First-principles data

[HSE06 hybrid DFT] ordered ZnSe0.25Te0.75 in P3m1, Al dopant on a Zn site (site 2 of 4), 25% Al doping: calculated maximum bandgap in the neighbourhood of the Fermi energy = 0.454 eV, calculated occupied-unoccupied gap = 0.000 eV